DFT results

Formula  Case  Theory  Remark  Arrhenius activation energy for reaction from the adsorbed state (250 °C) [eV]  log10 of the prefactor of the reaction from the adsorbed state in s⁻¹ at 250 °C  log10 of the rate constant from the adsorbed state in s⁻¹ at 250 °C  log10 of the reverse rate constant in s⁻¹ at 250 °C  log10 of the reaction probability per impingement at T = 250 °C
SiO$_2$ (amorphous, dried, strained exposed Si, 1.4 free OH/nm²)  reaction O-H* + Hf(NMe2)4 → O-Hf(NMe2)3* + HNMe2 (Hf(NMe2)4 = tetrakis(dimethylamido)hafnium) at a full inhibitor layer of butanethiol (bound by BuSH → C4H9S* + H*; 0.7 per nm²), 1.45 nm² supercell, gas pressure 10 Pa  transition-state theory on r²SCAN+rVV10  not checked against measurements; from a constrained structure, not a true saddle; one patch of a glass that a learned potential made; the slab has a lower form; with estimated vibrations  1.11  13.1  2.4  1.3  -2.7
bare Mo(110) surface  reaction Mo(PhEt)2 → C16H19Mo* + H* (by C-H scission; Mo(PhEt)2 = bis(ethylbenzene)molybdenum) at a full inhibitor layer of ethanol (bound by EtOH → C2H5O* + ½ H2; 5.9 per nm²), 1.54 nm² supercell, gas pressure 10 Pa  transition-state theory on r²SCAN+rVV10  not checked against measurements; an unconfirmed saddle; with estimated vibrations  0.78  12.5  4.9  3.0  -9.8